First-principles data

Compound & Symmetry & Functional & g(E$_F$) [per eV per atom] \\
\hline
Ba$_2$B$_{12}$H$_{12}$ & Fm$\bar{3}$ & r2SCAN & 0.40 \\
Ba$_8$Se$_3$S$_4$ & C2/m & r2SCAN+rVV10 & 0.35 \\